loss of a single I ligand (Al(acac)I2* → Al(acac)I* + I*) on RhAl(110) with mixed Al/Rh termination, acac: acetylacetonate
functional: rev-vdW-DF2
remark: the barrier may be too low, as DFT didn't follow the whole path
Al-I bond length in the transition state (breaking bond): 4.32 angstrom
magnitude of the imaginary frequency at the transition state in the rigid-slab approximation: 25 cm^-1
total net Bader charge of the adsorbed species in the TS geometry: 0.45 e
ZPE correction to the forward barrier: -0.01 eV

the reaction Al(CH3CH(CH2)CH3)I* → Al(CH3CH(CH2)CH3)* + I* on Al/Sc-terminated Al3Sc(111)
functional: rev-vdW-DF2
Al-I bond length in the transition state (breaking bond): 3.34 angstrom
magnitude of the imaginary frequency at the transition state in the rigid-slab approximation: 45 cm^-1
total net Bader charge of the adsorbed species in the TS geometry: -0.42 e
ZPE correction to the forward barrier: -0.01 eV

Al–I bond scission of AlI* to Al* + I* over Mo(110)
functional: rev-vdW-DF2
Al-I bond length in the transition state (breaking bond): 3.16 angstrom
magnitude of the imaginary frequency at the transition state in the rigid-slab approximation: 7 cm^-1
total net Bader charge of the adsorbed species in the TS geometry: 0.03 e
ZPE correction to the forward barrier: 0.00 eV

reaction Al(acac)I2* → Al(acac)I* + I* on Al-terminated θ-CuAl2(001), acac: acetylacetonate
functional: rev-vdW-DF2
Al-I bond length in the transition state (breaking bond): 4.15 angstrom
magnitude of the imaginary frequency at the transition state in the rigid-slab approximation: 13 cm^-1
total net Bader charge of the adsorbed species in the TS geometry: -2.26 e
ZPE correction to the forward barrier: 0.00 eV

I-transfer step from adsorbed AlH₃I to the Cu(111) surface, AlH₃I* → AlH₃* + I*
functional: rev-vdW-DF2
Al-I bond length in the transition state (breaking bond): 3.29 angstrom
magnitude of the imaginary frequency at the transition state in the rigid-slab approximation: 98 cm^-1
total net Bader charge of the adsorbed species in the TS geometry: -0.03 e
ZPE correction to the forward barrier: 0.01 eV

the reaction AlHI* → AlH* + I* on Al/Co-terminated CoAl(110)
functional: rev-vdW-DF2
Al-I bond length in the transition state (breaking bond): 2.73 angstrom
magnitude of the imaginary frequency at the transition state in the rigid-slab approximation: 41 cm^-1
total net Bader charge of the adsorbed species in the TS geometry: 0.33 e
ZPE correction to the forward barrier: -0.01 eV

AlI₃* dissociation to AlI₂* and I* on the Al/Ni-terminated NiAl(110) surface at a preadsorbed Al coverage of 12.8 nm⁻², 0.94 nm² cell
functional: rev-vdW-DF2
Al-I bond length in the transition state (breaking bond): 3.40 angstrom
magnitude of the imaginary frequency at the transition state in the rigid-slab approximation: 107 cm^-1
total net Bader charge of the adsorbed species in the TS geometry: -1.26 e
ZPE correction to the forward barrier: -0.01 eV

AlBrI₂* → AlBrI* + I* on the Al-terminated Al₃Ta(110) surface
functional: rev-vdW-DF2
Al-I bond length in the transition state (breaking bond): 4.72 angstrom
magnitude of the imaginary frequency at the transition state in the rigid-slab approximation: 18 cm^-1
total net Bader charge of the adsorbed species in the TS geometry: -1.10 e
ZPE correction to the forward barrier: 0.00 eV